Simulation summary

- cubic Pt7Hf (space group Fm-3m, No. 225): DFT (PBEsol) bulk modulus B 269 GPa
- rhombohedral TlRb2KCl6 (space group R-3, No. 148): HSE06 hybrid DFT bulk modulus B 15 GPa
- tetragonal Zn2Au2La (space group I4/mmm, No. 139): DFT (PBEsol) bulk modulus B 97 GPa
- rhombohedral Ga2MgSe4 (space group R-3m, No. 166): PET-OMat-S+D3(BJ) (machine-learned potential) bulk modulus B 30 GPa
- trigonal Hg2Au2YMg (space group P-3m1, No. 164): HSE06 hybrid DFT bulk modulus B 79 GPa
- orthorhombic SnSi9 (space group Imm2, No. 44): DFT (PBEsol) bulk modulus B 86 GPa
- hexagonal InY2RbS4 (space group P-6m2, No. 187): DFT (PBEsol) bulk modulus B 47 GPa
- orthorhombic Al7Ag (space group Cmmm, No. 65): PET-MAD-S 1.6 (machine-learned potential) bulk modulus B 91 GPa
- rhombohedral ScRb3Br6 (space group R-3, No. 148): SevenNet-0 (machine-learned potential) bulk modulus B 14 GPa
- MgCd2Hg2Se5 (space group R3m): DFT (PBEsol) bulk modulus B 51 GPa
- orthorhombic AlGa3P3N (space group Pmm2, No. 25): DFT (PBEsol) bulk modulus B 100 GPa
- trigonal CdSr2P2 (space group P3m1, No. 156): DFT (PBEsol) bulk modulus B 39 GPa
- rhombohedral BeRbK3Sb2 (space group R3m, No. 160): SevenNet-l3i5+D3(BJ) (machine-learned potential) bulk modulus B 14 GPa
- Cs3KH4 (space group Cmmm): HSE06 hybrid DFT bulk modulus B 10 GPa
- tetragonal V8W3Mn (space group P-4m2, No. 115): SevenNet-0 (machine-learned potential) bulk modulus B 214 GPa
- cubic PdRuHf2 (space group Fm-3m, No. 225): DFT (PBEsol) bulk modulus B 187 GPa
- rhombohedral Al2MgGeO6 (space group R3, No. 146): SevenNet-0+D3(BJ) (machine-learned potential) bulk modulus B 207 GPa
- tetragonal SrLiP (space group P4/nmm, No. 129): GAM bulk modulus B 41 GPa
- tetragonal LuB2C2 (space group I4/mcm, No. 140): DFT (PBEsol) bulk modulus B 191 GPa
- half-Heusler LiZnAs (space group F-43m): DFT-LDA bulk modulus B 66 GPa
- ScPO4 (space group Cmmm): PET-OMAD-S (machine-learned potential) bulk modulus B 220 GPa
- orthorhombic Ta2NbGe2Si4 (space group C222, No. 21): DFT (PBEsol) bulk modulus B 183 GPa
- rhombohedral AuRh3La2 (space group R-3m, No. 166): DFT (PBEsol) bulk modulus B 145 GPa
- orthorhombic GaRuAg (space group Pmmm, No. 47): DFT (PBEsol) bulk modulus B 131 GPa
- orthorhombic AlGa4Sb3As2 (space group Imm2, No. 44): DFT (PBEsol) bulk modulus B 57 GPa
- orthorhombic Au2Sr2AsPO8 (space group Amm2, No. 38): MACE-MPA-0 (machine-learned potential) bulk modulus B 87 GPa
- tetragonal In2Co2Sr (space group I4/mmm, No. 139): BEEF-vdW bulk modulus B 67 GPa
- cubic Pb6LaCa (space group Fm-3m, No. 225): PET-OMAD-S (machine-learned potential) bulk modulus B 41 GPa
- K2Ca2IBr5 (space group P1): DFT (PBEsol) bulk modulus B 16 GPa
- rhombohedral VNb4ZrN6 (space group R3, No. 146): DFT (PBEsol) bulk modulus B 323 GPa
- Ir2Si (space group Fm-3m): HSE06 hybrid DFT bulk modulus B 283 GPa
- Mg3Zr (space group P4/mmm): PET-OMAD-S (machine-learned potential) bulk modulus B 47 GPa